Computed values

## Ba2Ag4Ga3Ge in P-4m2, no. 115
DFT-r2SCAN results
per-atom electron population of the occupied Ba(5p) states: 6.0
centre of gravity of the occupied Ba 5p states with respect to the Fermi energy: -13.60 eV
per-atom electron population of the occupied Ag(4d) states: 9.8
centre of gravity of the occupied Ag 4d states with respect to the Fermi energy: -5.13 eV
per-atom electron population of the occupied Ga(4s) states: 1.6
centre of gravity of the occupied Ga 4s states with respect to the Fermi energy: -6.06 eV